Computed values

Q: What does PET-OMAD-S (machine-learned potential) give for Mg4SrBaAs4 (C2/m)?
A: The transverse speed of sound in a polycrystal is 2.857 km/s and the elastic Debye temperature is 319.2 K.

Task: estimate the SevenNet-l3i5 (machine-learned potential) result for Pd2K4S5O (Cm).
Answer: transverse speed of sound in a polycrystal 1.612 km/s and elastic Debye temperature 192.5 K

Q: What does GGA-PBEsol give for LiNa3Cl2I2 (C2)?
A: The transverse speed of sound in a polycrystal is 0.971 km/s and the elastic Debye temperature is 102.7 K.

Q: What does GGA-PBEsol give for LiNaK2TeSe (I212121)?
A: The transverse speed of sound in a polycrystal is 1.918 km/s and the elastic Debye temperature is 206.7 K.

Q: What does GGA-PBEsol give for HgCd2Mg2Te5 (Imm2)?
A: The transverse speed of sound in a polycrystal is 1.539 km/s and the elastic Debye temperature is 159.2 K.

Q: What does GGA-PBEsol give for zinc-blende ZnSe (F-43m)?
A: The transverse speed of sound in a polycrystal is 2.312 km/s and the elastic Debye temperature is 273.4 K.
Experimentally, it has a transverse speed of sound of 2.46 km/s and a Debye temperature of 273 K.

Task: estimate the GGA-PBEsol result for SnSi5 (Imm2).
Answer: transverse speed of sound in a polycrystal 3.997 km/s and elastic Debye temperature 470.3 K

Q: What does GGA-PBEsol give for AlCu (Pmma)?
A: The transverse speed of sound in a polycrystal is 3.017 km/s and the elastic Debye temperature is 427.8 K.

Q: What does GGA-PBEsol give for SrAsPN4 (Cc)?
A: The transverse speed of sound in a polycrystal is 3.635 km/s and the elastic Debye temperature is 508.0 K.

Q: What does Stillinger-Weber (force field) give for Hg3CdTeSe3 (Cm)?
A: The transverse speed of sound in a polycrystal is 1.609 km/s and the elastic Debye temperature is 173.9 K.

Task: estimate the GGA-PBEsol result for Zn4Be2S2TeSe3 (C2).
Answer: transverse speed of sound in a polycrystal 2.655 km/s and elastic Debye temperature 323.8 K

Task: estimate the PET-OMat-S (machine-learned potential) result for MgCdSnSe2S (Cm).
Answer: transverse speed of sound in a polycrystal 2.200 km/s and elastic Debye temperature 256.4 K